Within r2SCAN, orthorhombic aluminum antimonide (AlSb) (space group No. 63) is found to have a calculated density of 4.949 g cm⁻³, an average nearest-neighbour interatomic distance of 2.739 Å, a lattice parameter a of 5.463 Å, a cell length b of 6.850 Å, a c of 5.336 Å and a shortest distance between aluminum and a neighbouring atom of 2.739 Å. Experimentally, AlSb (sphalerite, F-43m) has a density of 4.218 g/cm³.
orthorhombic GeHfO$_4$ (space group No. 65) (on the lattice of GeTiO4) was studied in PBE0, where its calculated direct band gap equals 4.402 eV.